{"compound": "surface-hydroxylated m-ZrO2(-111) (4.5 OH_br/nm²)", "system": "surface Zr atom (bonded to 6 O, and to Br of the adsorbate; 1.5 Å below the adsorbate-free surface's top heavy atom; one of 2 alike) beside the adsorbed product of the step O-H* + ZrBr4 → O-ZrBr3* + HBr, adsorbate coverage of 0.75 per nm²", "method": "PBEsol ΔSCF on r²SCAN+rVV10 geometries", "remark": "its lab check passed, but had no case like this; its calibration, in a metal, may not carry over; the product may have lower forms; less sure for a transition metal in a compound", "core-level Zr 3d5/2 binding energy (from the vacuum level of the adsorbate-free surface, calibrated to one measured line) [eV]": 185.59}